Computed values

1. La₂Te₂S in R3̄m, rhombohedral: vdW-DF-C09 formation energy -1.7 eV/atom
2. Cs₂TlInTe₂ in Pm, monoclinic, superlattice with 1/1 periodicity: PBEsol formation energy -0.6 eV/atom